Si(100)-2×1 surface saturated with H–Si–Si–NH2 dimers, all oriented the same way within a row, C atom (in C2H6In; bonded to 3 H and In; one of 2 alike) of the adsorbed product of the step N-H* + InMe3 → N-InMe2* + CH4, surface concentration Γ = 0.85 nm⁻² | HSE06 ΔSCF on r2SCAN+rVV10 geometries (remark: its lab check passed, but had no case like this; the product may have lower forms) | core-level C 1s binding energy (from the vacuum level of the adsorbate-free surface, calibrated to one measured line): 287.99 eV
gas-phase dissociation Fe(CO)4(NMe3) → Fe(CO)4 + NMe3 | ωB97M-V//ωB97X-D3(BJ) (remark: not checked against measurements; the double hybrid and the other functionals disagree; a ground state's spin is unsure) | bond dissociation energy at 0 K: 1.03 eV
hydrogenated amorphous silicon, with 10% H (modelled as H12Si108), reaction Si-H + H2S → Si-SH + H2 of one molecule with one Si-H bond, at one 1.49 Å bond picked for a low transition state, with the attacked Si bonded to 1 H and 3 Si, and the leaving H to 1 Si, at the transition state | r2SCAN+rVV10 (remark: a learned potential made the glass; other bonds change too) | Bader charge of the attacked Si: 0.08 e | Bader charge of the leaving H: -0.10 e | Bader charge of the molecule's S: -0.54 e | Bader charge of the transferred H: 0.06 e
a-InGaZnO4 cooled at a rate of 270 × 10¹² K/s, O atom (bonded to 1 In, 2 Ga and 1 Zn; 2.83 Å from the defect) at an O vacancy with one H 3.6 Å away (charge -1; as H on metal; the missing O was bonded to 2 In and 1 Ga; the metals nearest to the vacant site are Zn at 1.5 Å, In at 1.9 Å, Zn at 2.1 Å, Zn at 2.6 Å and Ga at 3.0 Å) | LAK on r2SCAN geometries (remark: such values missed their lab check; a learned potential made the glass; metals trap two of the electrons, and in HSE06 such forms are almost never as stable as charge +1; includes a lasting rearrangement of the glass) | quadrupole coupling C_Q of ¹⁷O: -2.94 MHz
amorphous indium-gallium oxide (3:1 In:Ga), Ga atom (neighbours O at 1.82, 1.88 and 1.94 Å; H at 1.55 Å; nearest metal In at 2.75 Å; 1.55 Å from the defect) at interstitial H (charge -1; as H on metal; nearest metals Ga at 1.6 Å, In at 2.3 Å, In at 3.0 Å, Ga at 3.4 Å and In at 3.5 Å) | HSE06 ΔSCF on r2SCAN geometries (remark: not checked against measurements; a learned potential made the glass; usually not the lowest form at this charge; includes a lasting rearrangement of the glass; without the cell's charged background, about 0.2 eV higher per unit of positive charge) | core-level Ga 2p binding-energy shift (relative to its element's mean in the defect-free film): -0.24 eV
gaseous MoCl3(NCMe)⁻, triplet, rearranged, anion of: (acetonitrile)trichloromolybdenum | PBE0-D3(BJ)//ωB97X-D3(BJ) | electronic energy of the quintet relative to the triplet: 0.31 eV
m-HfO2(010) clad between W(110) electrode layers, W atom (bonded to 1 O at 2.31 Å and 8 W at 2.67 to 3.33 Å; 2.7 Å from the defect's centre; 0.3 Å outside the electrode's outer plane) at Si on Hf's site (2.8 Å into the monoclinic HfO2(010) from the electrode's outer plane) in a stack | r2SCAN ΔSCF (remark: atoms' shifts narrowly missed their lab check; one small model of the interface; includes a wider rearrangement of the stack; atoms move off their sites) | core-level W 4f binding-energy shift (relative to the same atom without the defect): 0.26 eV
amorphous indium-gallium oxide (1:1 In:Ga), In atom (bonded to 5 O; 3.28 Å from the defect) at an O vacancy (charge 0; the missing O was bonded to 3 In and 1 Ga; nearest metals Ga at 1.6 Å, In at 2.1 Å, In at 2.3 Å, In at 2.6 Å and In at 3.2 Å) | DFT-r2SCAN (remark: not checked against measurements; a learned potential made the glass; with the core hole its sign may differ) | initial-state In 1s binding-energy shift (relative to its element's mean in the defect-free film): -0.20 eV | initial-state In 1s binding-energy shift (relative to the same atom without the defect): -0.07 eV
hydroxylated wurtzite ZnO(0001) surface with a bridging OH density of 5.6 nm⁻², reaction O-H* + AlMe2(OiPr) → O-AlMe(OiPr)* + CH4 (first ligand exchange), periodic surface cell, 1.08 nm² | r2SCAN+rVV10 (remark: this method missed its lab check on barriers; the polar slab has an unscreened field) | activation barrier (from an intermediate): 1.07 eV | transition-state energy (relative to the separated reactants): -2.40 eV | reverse barrier (from an intermediate): 1.56 eV
ferroelectric o-phase (Pca21) HfO2 (001) layer between two grounded Mo (110) contacts, 8 cation planes thick, bcc Mo strained to fit the film, abrupt single-domain model, polarization counted from cubic fluorite, with 1/2 H added for each outermost cation at its top interface | r2SCAN+rVV10 (remark: not checked against measurements) | difference between the polarities in the two interfaces' mean electron barrier (polarized up minus down): 0.00 eV | energy difference between the polarities (polarized up minus down): -0.14 J/m² | voltage on the top electrode that makes both polarities equally stable (to first order): 0.11 V
elementary step Al(CH3)3* → Al(CH3)2* + CH3* over the Al termination of RuAl(100) in the presence of preadsorbed fluorine (14.9 atoms/nm²), cell cross-section 1.07 nm^2 | RPBE//rev-vdW-DF2 (remark: the surface itself rearranges; any barrier to entering the layer is left out) | energy of the transition state relative to the gas-phase reactant: 0.92 eV
reaction SiF3-OZr(OH)3 + HF2⁻ (aqueous Si–O cleavage, Zr silicate cluster model), explicit solvation by 3 further H2O, 1 mol dm⁻³ etchant, by an associative mechanism | ωB97M-V/SMD//B3LYP-D4 (remark: this method missed its lab check; includes the metal's uptake of water; the metal may hold too few waters; forms with a further bridge, which can be much lower, were left out) | Gibbs energy of the third intermediate relative to the separated reactants (adduct, 25 °C): -91.7 kJ/mol | Gibbs energy of the fourth transition state relative to the separated reactants (Si-O breaks, 25 °C): -36.0 kJ/mol | Gibbs energy of the product complex relative to the separated reactants (25 °C): -47.4 kJ/mol
SiCl3F adsorbed on Si/Ti-terminated Ti5Si3(0001) | rev-vdW-DF2 (remark: this method missed its lab check; the program warned about an electronic state) | adsorption energy (negative if bound): -2.38 eV | formation energy (against HF(g), SiH4(g), HCl(g) and H2(g)): -6.02 eV
bond scission of adsorbed IrF4 that gives IrF3* and F* on iridium (100) | RPBE//rev-vdW-DF2 (remark: this method puts whole depositions too far uphill) | reaction energy (each species adsorbed separately): -0.85 eV
Sn-for-Si substitution in the near-interface region of SiO2 on polar-oriented 4H-SiC, 1.2 Å into the amorphous SiO2 from interface 2, the C face, (000-1), of 4H-SiC against SiO2, at a site bonded to 1 C + 3 O, Fermi level at the VBM of 4H-SiC, against grey Sn and Si | DFT-HSE06 (remark: one site in one model; a hybrid's energy for a metal is a doubtful reference; not checked against measurements) | formation energy (charge 0): 5.38 eV
4H-silicon carbide, nearest-neighbor Al_Si–Sc_Si pair, charge-state-specific ground-state geometry | DFT-HSE06 (remark: the spin is unsure; not checked against measurements) | relaxation volume (charge 0): 12.3 Å³ | slope of the formation energy with tensile biaxial strain in the (001) plane (charge 0): -391 meV/% | slope of the formation energy with tensile strain under uniaxial stress along [100] (charge 0, minimum over orientations): -155 meV/% | slope of the formation energy with tensile strain under uniaxial stress along [100] (charge 0, maximum over orientations): -153 meV/%
amorphous phase of In-Ga-Zn-O with 10:1:1 cation stoichiometry, In atom (bonded to 5 O; 2.83 Å from the defect) at interstitial H (charge -1; as a hydroxyl; nearest metals In at 2.7 Å, In at 2.8 Å, In at 2.8 Å, In at 3.0 Å and In at 3.0 Å) | LAK on r2SCAN geometries (remark: such values missed their lab check, which had only other elements; a learned potential made the glass; metals trap two of the electrons, and in HSE06 such forms are almost never as stable as charge +1; includes a lasting rearrangement of the glass) | quadrupole coupling C_Q of ¹¹⁵In: 230 MHz
the reaction Cu(acac)2* + H* → Cu(acac)* + Hacac* on Al/Cu-terminated θ-CuAl2(101), Hacac: acetylacetone (enol), acac: acetylacetonate | harmonic transition-state theory on RPBE//rev-vdW-DF2 (remark: the path may rise further; the barrier may be far too high, as the path may not begin at the reactant's lowest pose; only an estimate, as no saddle converged) | log10 of the forward rate constant in s⁻¹ (200 °C, per site at unit coverages): -2.4 | log10 of the forward rate constant in s⁻¹ (300 °C, per site at unit coverages): 0.3 | log10 of the forward rate constant in s⁻¹ (400 °C, per site at unit coverages): 2.2 | log10 of the backward rate constant in s⁻¹ (300 °C, per site at unit coverages): 6.9
zinc-blende gallium(III) arsenide, nearest-neighbor Mg_Ga–Va_Ga pair, charge state -2 | DFT-r2SCAN (remark: such values missed their lab check, which had only other elements; one k-point can split like atoms by about 0.3 eV) | initial-state Ga 2p binding-energy shift from the perfect crystal (mean over 2 atoms 3.4 Å from the defect's centre): -0.45 eV | initial-state Ga 2p binding-energy shift from the perfect crystal (mean over 2 atoms 3.5 Å from the defect's centre): -0.75 eV | initial-state Ga 2p binding-energy shift from the perfect crystal (mean over 2 atoms 4.3 Å from the defect's centre): -0.65 eV | initial-state Ga 2p binding-energy shift from the perfect crystal (one atom 5.1 Å from the defect's centre): -0.64 eV | initial-state Ga 2p binding-energy shift from the perfect crystal (one atom 5.5 Å from the defect's centre): 0.12 eV
hydroxylated α-Al2O3(1-102), with 4.1 terminal OH and 4.1 bridging OH per nm², band of the bend of OH bonded to Al (the higher in wavenumber of 2 such; one mode per cell) at the reacting site after the step O-H* + HfCl4 → O-HfCl3* + HCl, 1.2 nm² cell | rev-vdW-DF2 (remark: not checked against measurements; the product may have lower forms; less sure, as it couples to atoms that were held) | infrared intensity (per cell, field normal to the surface): 5.8 km/mol
an adatom of S on free-standing monolayer 1T-HfS2 | DFT-HSE06 (remark: one charge is never the lowest in HSE06 (negative U); such values missed their lab check) | transition level above valence band (0/-1): 2.28 eV | transition level below conduction band (0/-1): -0.10 eV
2H-MoSe2:Si (P63/mmc, [Si] = 6.7×10²⁰ cm⁻³, 2.08% of Se sites), bulk layered crystal, periodic neutral dopants, undoped r2SCAN+rVV10 lattice, site symmetry 3m | r2SCAN+rVV10 (remark: not checked against measurements) | mean nearest-neighbor distance of Si: 2.487 Å | shortest nearest-neighbor distance of Si: 2.391 Å | longest nearest-neighbor distance of Si: 2.775 Å | displacement of Si from the lattice site: 0.43 Å | mean nearest-neighbor distance of the replaced atom in the undoped host: 2.530 Å
magnesia [Fm-3m], nearest-neighbor B_Mg–F_O pair, charge -1, spin 1/2, about Cs symmetry, nucleus: B with 1 O at 1.41 Å and 3 Mg at 2.25 to 2.50 Å, part of the defect and with the most spin | r2SCAN on HSE06 geometries (remark: in a test radical the isotropic part was over 25% off the all-electron value) | isotropic ¹¹B hyperfine coupling a: 274 MHz | axial ¹¹B hyperfine coupling b (A∥ = a + 2b): 44.3 MHz
gaseous Sc(C11H20NO2)3 (C11H20NO2 has SMILES COCCN=C(C)C=C([O-])C(C)(C)C), from the crystalline phase in P-1 with Z_prim = 2, hypothetical structure borrowing the Er analogue's packing | rev-vdW-DF2 | dipole moment: 2.35 D | mean Sc-O bond length: 2.233 Å | mean Sc-N bond length: 2.309 Å
an O vacancy near the interface of amorphous Al2O3 on monolayer MoS2, 5.2 Å into the amorphous Al2O3 from interface 1, at a site bonded to 3 Al, Fermi level at the VBM of monolayer MoS2, against O2 molecules | HISS (remark: one site in one model; not checked against measurements) | formation energy (charge 0): 6.63 eV
InAlP2:Be (P-4m2, 12.5% of In sites, [Be] = 1.4×10²¹ cm⁻³), atomically ordered alloy, neutral dopants on a regular lattice, r2SCAN cell of the dopant-free crystal | DFT-r2SCAN (remark: the same calculation in HSE06 missed its lab check) | change from spin-orbit coupling in the optical effective mass (undoped host with as many holes in rigid bands): 4 %
Ni(CH2CHCH2)2(a) → Ni(CH2CHCH2)(a) + CH2CHCH2(a) at the Al-terminated NiAl(100) surface | harmonic transition-state theory on r2SCAN+rVV10//rev-vdW-DF2 (remark: the same calculation in rev-vdW-DF2 missed its lab check on barriers) | log10 of the forward rate constant in s⁻¹ (200 °C): 13.0 | log10 of the forward rate constant in s⁻¹ (300 °C): 13.1 | log10 of the forward rate constant in s⁻¹ (400 °C): 13.1 | log10 of the backward rate constant in s⁻¹ (300 °C, per site at unit coverages): 3.2 | log10 of the reaction probability per collision from the gas (300 °C): 0.0
H2* → 2 H* on Al-terminated Al3Ti(110) with 8.6 I atoms per nm² preadsorbed, cell cross-section 1.4 nm^2 | harmonic transition-state theory on rev-vdW-DF2 (remark: this method missed its lab check on clean surfaces' barriers; the layer has a lower arrangement that the search missed; the surface itself rearranges; counts from the reactant's rearranged layer; the top may be too high, as its layer is in a higher form than the reactant's; the search may have missed a lower arrangement of the layer; may include a further rebuilding of the surface; a lower path may have been missed; DFT didn't follow the whole path) | log10 of the reaction probability per collision from the gas (300 °C, if the layer doesn't block it): -13.7
SiO2/Si0.5Ge0.5(001) strained to Si, Si dangling bond (backed by two Si and one Ge, a centre of the Pb family) near the interface, 0.9 Å into the Si0.5Ge0.5 from interface 1, total charge 0, reaction: Si-Cl + H2O → Si-OH + HCl | r2SCAN+rVV10 (remark: one path at one site in one model; not checked against measurements) | forward barrier: 0.67 eV | reverse barrier: 0.19 eV | reaction energy (final less initial state): 0.48 eV
C [Fd-3m], Ni on C's site, charge -2, spin 1, about C3v symmetry, nucleus: Ni with 4 C at 1.77 to 1.78 Å, part of the defect and with the most spin | DD-PBE0 on HSE06 geometries | net spin on the atom (in its Voronoi cell): 1.122 electrons
ordered Hf0.5Zr0.5O2 [Pc], nearest-neighbor Al_Hf–Ga_Hf pair, polar orthorhombic phase, Hf and Zr in alternate (001) planes, charge -1, spin 1/2, about C1 symmetry, nucleus: O with 1 Ga at 1.90 Å, 1 Zr at 2.16 Å and 1 Hf at 2.22 Å, 2.91 Å from the atom with the most spin | r2SCAN on HSE06 geometries (remark: this charge is never the stable one) | quadrupole coupling eQVzz/h of ¹⁷O: -3.86 MHz | net spin on the atom (in its Voronoi cell): 0.029 electrons
amorphous phase of In-Ga-Zn-O with 2:3:1 cation stoichiometry, In atom (bonded to 6 O; 2.80 Å from the defect) at an O vacancy holding two H (charge +2; as one H on metal and a hydroxyl; the missing O was bonded to 1 In and 2 Ga; nearest metals Ga at 1.9 Å, In at 2.1 Å, Ga at 2.5 Å, In at 3.1 Å and Ga at 3.5 Å) | LAK on r2SCAN geometries (remark: such values missed their lab check, which had only other elements; a learned potential made the glass) | quadrupole coupling C_Q of ¹¹⁵In: -186 MHz